DFT results

LuHTeSe in Pm, at the lattice parameters of YHTeSe | HSE06+D3 | mean nearest-neighbour distance 2.237 Å | average Lu-site bond length (first coordination sphere) 3.031 Å
In4AsSb3 in Pmm2, +2% equibiaxial strain in (001), other strain components zero | r2SCAN | mean nearest-neighbour distance 2.785 Å | shortest bond length from Sb to its first coordination sphere 2.856 Å | maximum distance from Sb to its first-shell neighbors 2.896 Å
magnesium zinc sulfide Mg2ZnS3 in P63/mcm, at the lattice parameters of Mg2ZnSe3 | r2SCAN | mean nearest-neighbour distance 2.474 Å | average S-site bond length (first coordination sphere) 2.333 Å
barium scandium silver selenide BaScAgSe3 in Cmcm, at the lattice parameters of BaYAgSe3 | HSE06 | mean nearest-neighbour distance 2.759 Å | mean Sc-site bond distance (CN = 6) 2.856 Å
Rh2Co3Ni intermetallic in C2/m, under uniaxial strain of +2% in the [001] direction, other dimensions fixed | r2SCAN | mean nearest-neighbour distance 2.541 Å | shortest bond length from Rh to its first coordination sphere 2.548 Å | maximum distance from Rh to its first-shell neighbors 2.702 Å
MoAl2 in Pmmn, on the lattice of TiAl2 | r2SCAN | mean nearest-neighbour distance 2.752 Å | mean Mo-site bond distance (CN = 12) 2.843 Å
Ba4Tl3InBi4 intermetallic in Cm, at the lattice parameters of Ba4Tl3InSb4 | r2SCAN | mean nearest-neighbour distance 3.231 Å | mean Bi-site bond distance (CN = 7) 3.345 Å
cesium rubidium sodium arsenide Cs3RbNa2As2 in P3m1, at the lattice parameters of Cs3RbNa2P2 | r2SCAN | mean nearest-neighbour distance 3.337 Å | mean As-site bond distance (CN = 3) 3.046 Å
Ag2PbSiTe4 in I-42m, on the lattice of Ag2CdSiTe4 | r2SCAN | mean nearest-neighbour distance 2.624 Å | mean Pb-site bond distance (CN = 4) 3.056 Å
strontium calcium cadmium selenide SrCa4CdSe6 in C2/m, -3.6% equibiaxial strain in (010), other strain components zero | r2SCAN | mean nearest-neighbour distance 2.829 Å | shortest bond length from Se to its first coordination sphere 2.718 Å | maximum distance from Se to its first-shell neighbors 2.993 Å
magnesium zinc oxide MgZnO2 in P-6m2, +3% equibiaxial strain in (10-10), other strain components zero | r2SCAN | mean nearest-neighbour distance 2.032 Å | shortest bond length from Mg to its first coordination sphere 2.030 Å | maximum distance from Mg to its first-shell neighbors 2.202 Å
Nb3Te2 in I4/mmm, +2% biaxial strain in the (001) plane, other dimensions held | r²SCAN+D3(BJ) | mean nearest-neighbour distance 2.907 Å | shortest bond length from Te to its first coordination sphere 2.899 Å | maximum distance from Te to its first-shell neighbors 2.950 Å
Zr3Ti3Te4 in Amm2, +2% uniaxial strain along [100], other dimensions held | r²SCAN+D3(BJ) | mean nearest-neighbour distance 2.859 Å | shortest bond length from Ti to its first coordination sphere 2.828 Å | maximum distance from Ti to its first-shell neighbors 3.647 Å
InAl3P2As2 in Amm2, +3.6% uniaxial strain along [100], other dimensions held | r2SCAN | mean nearest-neighbour distance 2.449 Å | shortest bond length from P to its first coordination sphere 2.411 Å | maximum distance from P to its first-shell neighbors 2.556 Å
Ca2Pt5AuAl4 intermetallic in Cmmm, under uniaxial strain of +1.5% in the [001] direction, other dimensions fixed | PBEsol | mean nearest-neighbour distance 2.657 Å | shortest bond length from Au to its first coordination sphere 2.619 Å | maximum distance from Au to its first-shell neighbors 2.791 Å
Ti4O2PSe in P-6m2, on the lattice of Ti4C2PSe | r2SCAN | mean nearest-neighbour distance 2.261 Å | mean O-site bond distance (CN = 6) 2.161 Å
TiSn3S6Te2 in P3m1, under uniaxial strain of -4.5% in the [11-20] direction, other dimensions fixed | r²SCAN+D3(BJ) | mean nearest-neighbour distance 2.564 Å | shortest bond length from Te to its first coordination sphere 2.782 Å | maximum distance from Te to its first-shell neighbors 2.883 Å
NbRuAl in Cmcm, on the lattice of ZrRuAl | r2SCAN | mean nearest-neighbour distance 2.634 Å | mean Nb-site bond distance (CN = 15) 3.094 Å
Ga4PAsSb2 in Pmm2, +1.5% uniaxial strain along [010], other dimensions held | HSE06 | mean nearest-neighbour distance 2.498 Å | shortest bond length from As to its first coordination sphere 2.499 Å | maximum distance from As to its first-shell neighbors 2.540 Å
lutetium niobium oxide LuNbO4 in C2/m, at the lattice parameters of GaNbO4 | r2SCAN | mean nearest-neighbour distance 1.892 Å | mean Lu-site bond distance (CN = 6) 2.097 Å
silver gallium telluride AgGaTe2 in I-42d, under uniaxial strain of -2.25% in the [110] direction, other dimensions fixed | HSE06 | mean nearest-neighbour distance 2.659 Å | shortest bond length from Te to its first coordination sphere 2.622 Å | maximum distance from Te to its first-shell neighbors 2.778 Å
copper yttrium gallium sulfide Cu2YGaS4 in I-4, at the lattice parameters of Cu2InGaS4 | r2SCAN | mean nearest-neighbour distance 2.311 Å | mean Y-site bond distance (CN = 4) 2.575 Å
TiZr2S2Se4 in C2/m, +2.25% equibiaxial strain in (010), other strain components zero | rVV10 | mean nearest-neighbour distance 2.602 Å | shortest bond length from Zr to its first coordination sphere 2.575 Å | maximum distance from Zr to its first-shell neighbors 2.728 Å
Rb4Ta3NbO12 in Im-3m, on the lattice of K4Ta3NbO12 | r2SCAN | mean nearest-neighbour distance 2.160 Å | mean Rb-site bond distance (CN = 12) 2.823 Å
Pd2PtAu intermetallic in P4/mmm, at the lattice parameters of Pd2CoAu | PBEsol | mean nearest-neighbour distance 2.697 Å | mean Pt-site bond distance (CN = 12) 2.705 Å
OsGaIn intermetallic in I4mm, at the lattice parameters of OsGaAl | r2SCAN | mean nearest-neighbour distance 2.590 Å | mean In-site bond distance (CN = 10) 2.672 Å
SnGe3C2 in P3m1, +1.6% equibiaxial strain in (0001), other strain components zero | r2SCAN | mean nearest-neighbour distance 2.066 Å | shortest bond length from Sn to its first coordination sphere 2.243 Å | maximum distance from Sn to its first-shell neighbors 2.243 Å
indium aluminum antimonide InAl4Sb5 in Imm2, +3% equibiaxial strain in (001), other strain components zero | r2SCAN | mean nearest-neighbour distance 2.738 Å | shortest bond length from In to its first coordination sphere 2.849 Å | maximum distance from In to its first-shell neighbors 2.884 Å
full-Heusler Ba2AuSb | r2SCAN | mean nearest-neighbour distance 3.579 Å | cell length a 8.265 Å | mean Ba-site bond distance (CN = 8) 3.579 Å
Ga4Al3P3Sb4 in R3m, strained +2.25% in shear between [0001] and [1-100] | r2SCAN | mean nearest-neighbour distance 2.470 Å | shortest bond length from Al to its first coordination sphere 2.366 Å | maximum distance from Al to its first-shell neighbors 2.672 Å
potassium magnesium copper sulfide KMgCuS2 in P2/c, strained +3% in shear between [001] and [010] | r2SCAN | mean nearest-neighbour distance 2.425 Å | shortest bond length from Cu to its first coordination sphere 2.133 Å | maximum distance from Cu to its first-shell neighbors 2.135 Å
low-pressure Mg3BN3, -3% equibiaxial strain in (0001), other strain components zero | HSE06 | mean nearest-neighbour distance 1.715 Å | shortest bond length from B to its first coordination sphere 1.330 Å | maximum distance from B to its first-shell neighbors 1.330 Å